First-principles data

compound  symmetry  theory  result
CsRb3Au4  P4/mmm  PET-MAD-S 1.6 (machine-learned potential)  elastic constant C44 15.13 GPa; Poisson's ratio (Hill average) 0.205
Li2FeNiO4  I-4m2  PET-OMat-S (machine-learned potential)  elastic constant C44 87.11 GPa; Poisson's ratio (Hill average) 0.247; longitudinal speed of sound in a polycrystal 6.885 km/s; transverse speed of sound in a polycrystal 3.989 km/s; elastic Debye temperature 635.6 K
Li2Pt3SN8  R-3m  PET-MAD-S 1.6 (machine-learned potential)  elastic constant C44 59.93 GPa; highest zone-centre vibration of the computed cell 694.4 cm⁻¹
Cs4SnGeI12  R-3m  PET-OMAD-S (machine-learned potential)  elastic constant C44 4.70 GPa; highest zone-centre vibration of the computed cell 175.0 cm⁻¹; Poisson's ratio (Hill average) 0.312; longitudinal speed of sound in a polycrystal 1.932 km/s; transverse speed of sound in a polycrystal 1.010 km/s; elastic Debye temperature 97.34 K
InAl3O6  R3  MACE-MPA-0 (machine-learned potential)  elastic constant C44 98.89 GPa; highest zone-centre vibration of the computed cell 691.9 cm⁻¹; Poisson's ratio (Hill average) 0.272; longitudinal speed of sound in a polycrystal 8.345 km/s; transverse speed of sound in a polycrystal 4.672 km/s; elastic Debye temperature 725.9 K
Na2TaNbO6  R3  MACE-MPA-0 (machine-learned potential)  elastic constant C44 47.40 GPa; highest zone-centre vibration of the computed cell 906.0 cm⁻¹; Poisson's ratio (Hill average) 0.278; longitudinal speed of sound in a polycrystal 5.805 km/s; transverse speed of sound in a polycrystal 3.218 km/s; elastic Debye temperature 461.1 K
CoAgAl2  P4/mmm  MACE-MPA-0 (machine-learned potential)  elastic constant C44 62.72 GPa
Sn8Ge4Pb3Si  P3m1  PET-OMAD-S (machine-learned potential)  elastic constant C44 15.54 GPa; highest zone-centre vibration of the computed cell 301.4 cm⁻¹; energy of mixing from Sn2GeSi and Sn2GePb in the P3m1 structure -4.328 meV/atom; Poisson's ratio (Hill average) 0.316; longitudinal speed of sound in a polycrystal 3.285 km/s; transverse speed of sound in a polycrystal 1.704 km/s
Bi4Te3Se3  R-3m  PBE+D3(BJ)  elastic constant C44 30.88 GPa; Poisson's ratio (Hill average) 0.251
MoCrAl  I4mm  SevenNet-l3i5 (machine-learned potential)  elastic constant C44 74.95 GPa; Poisson's ratio (Hill average) 0.347; longitudinal speed of sound in a polycrystal 5.979 km/s; transverse speed of sound in a polycrystal 2.890 km/s; elastic Debye temperature 401.7 K
Pt2Cu3  R-3m  PET-MAD-S 1.6 (machine-learned potential)  elastic constant C44 55.20 GPa
Zr3CN2  P-3m1  PET-MAD-S 1.6 (machine-learned potential)  elastic constant C44 169.2 GPa